First-principles data

Formula & System & Theory & E_form (EF at midgap) [eV] \\
\hline
antipolar orthorhombic HfO₂ & Sc_Hf, at the defect's most favorable μ limit & r2SCAN with HSE06 band edges & -0.35 \\